Calculated properties

With HSE06 hybrid DFT, we obtain for C6H24Br2N4O2 (space group P2_1/c, no. 14) a theoretical band gap of 6.0 eV.

With r2SCAN meta-GGA, we obtain for Ti4TaRh5 (space group P4/mmm) a theoretical band gap of 0.0 eV.

Calculations on Pb2CrF7 (space group P2_1/c, no. 14) with HSE06 hybrid DFT yield a theoretical band gap of 5.1 eV.

Calculations on Pb2BiTaO6 (space group R-3) with r2SCAN meta-GGA yield a theoretical band gap of 2.2 eV.

With HSE06 hybrid DFT, we obtain for Ca2PaScP4 (space group P2/m, no. 10) a theoretical band gap of 0.8 eV.

With r²SCAN+rVV10, we obtain for C21H16Cl2O (space group C2/c, no. 15) a theoretical band gap of 1.7 eV.

Calculations on FeNiIr4Ga2 (space group P4/mmm, no. 123) with HSE06 hybrid DFT yield a theoretical band gap of 0.0 eV.

With HSE06 hybrid DFT, we obtain for C8H8O4Zn (space group P-1, no. 2) a theoretical band gap of 5.6 eV.

Calculations on MnGeTeO6 (space group P312) with HSE06 hybrid DFT yield a theoretical band gap of 3.2 eV.

Calculations on BaCa2PuCl8 (space group P2/m, no. 10) with HSE06 hybrid DFT yield a theoretical band gap of 1.6 eV.

Calculations on NbBr2Cl2 (space group Immm) with r²SCAN+rVV10 yield a theoretical band gap of 1.2 eV.

Calculations on Ca3Cr2H12 (space group P-3m1) with HSE06 hybrid DFT yield a theoretical band gap of 4.0 eV.